Simulation summary

Calculations on layered hexagonal (held flat) AlN with Y on 8.33% of the cation sites (clamped to the wurtzite phase's (0001) plane at +3% biaxial strain, one quasi-random Al44Y4N48 cell) with HSE06 on r2SCAN+rVV10 geometries (remark: not checked against measurements) yield a highest filled level relative to the wurtzite film's (aligned at the anions) of 1.05 eV and a lowest empty level relative to the wurtzite film's (aligned at the anions) of 0.37 eV.
With HSE06 on r2SCAN+rVV10 geometries, we obtain for AlN with dual cation substitution by Mg (16.7%) and Zr (16.7%) in the layered-hexagonal (h-BN-type) phase, layers held planar (+1% biaxial strain relative to the wurtzite phase's (0001) plane, one Al₃₂Mg₈Zr₈N₄₈ SQS cell) (remark: not checked against measurements) a highest filled level relative to the wurtzite film's (aligned at the anions) of 0.76 eV and a lowest empty level relative to the wurtzite film's (aligned at the anions) of -0.63 eV.